Calculated properties

InMoO₄ (indium molybdenum oxide) in C2/c was studied in r²SCAN+U, where its mean spins with what they induce (Mo) equals 1 μB.